First-principles data

TiVZn6 in P-6m2, #187, neutral missing Zn atom (site 2 of 2), 24-atom cell | r²SCAN | density of states within about 0.4 eV of the Fermi level: 0.585 states/eV per atom | spin polarisation near the Fermi level: 17.33 % | net spin moment of the cell: 5.762 μB | largest spin moment on one atom: 2.256 μB
MgZnSe2 in I-42d, Sb substituting for Mg, 1 in 8 | PBEsol | theoretical widest gap near the Fermi level: 0.704 eV | theoretical gap between filled and empty levels: 0.000 eV
BaSr2RuO5 in Imm2, #44 | PBEsol | density: 6.078 g/cm³ | mean distance to the nearest neighbour: 2.197 Å | lattice constant a: 3.730 Å | lattice constant b: 5.963 Å | lattice constant c: 12.13 Å | mean distance from Ba to its 7 nearest neighbours: 2.625 Å
NaSnF2Cl in P21/m, neutral Cl vacancy, 30-atom cell, from the pure elements | LDA (remark: doubtful: it includes the strain energy of another functional's geometry) | defect formation energy: 3.69 eV
strontium nitride hydride in R-3m, #166 | PBEsol+D3 | energy of formation: -0.98 eV/atom
K2AcBiTe4 in P2/m, #10 | PBEsol | energy of formation: -1.01 eV/atom
Mg2Cd2TeS3 in Cm, #8 | r²SCAN | density: 3.912 g/cm³ | mean distance to the nearest neighbour: 2.512 Å | lattice constant a: 14.01 Å | lattice constant b: 4.221 Å | lattice constant c: 7.251 Å | β of the conventional cell: 100.0 °
Mo2FeB2 in P4/mbm | HSE06 | density of states within about 0.4 eV of the Fermi level: 0.377 states/eV per atom | spin polarisation near the Fermi level: 20.58 % | largest spin moment on one atom: 2.857 μB
NdRu2P2 in I4/mmm, #139 | PBEsol (remark: not the ground state) | density of states within about 0.2 eV of the Fermi level: 2.146 states/eV per atom | spin polarisation near the Fermi level: 80.63 % | largest spin moment on one atom: 3.040 μB
WMoSSe3, sheet | r2SCAN+D3(BJ)-ATM (remark: doubtful) | electron affinity: 4.05 eV
copper zinc silicon selenide in Pmn2_1, #31, Si-site Ni, 1 in 4 | r2SCAN+rVV10 (remark: doubtful: the moment doesn't fit the electron count, so bands are partly filled on this k-mesh) | net spin moment of the cell: 2.178 μB | largest spin moment on one atom: 1.254 μB
ZrNbCN in P3m1, #156 | PET-OMAD-S (machine-learned potential) | shear modulus (Hill average): 138.0 GPa | Young's modulus (Hill average): 348.7 GPa | elastic constant C11: 443.8 GPa | elastic constant C12: 167.5 GPa | elastic constant C13: 129.2 GPa | elastic constant C33: 472.9 GPa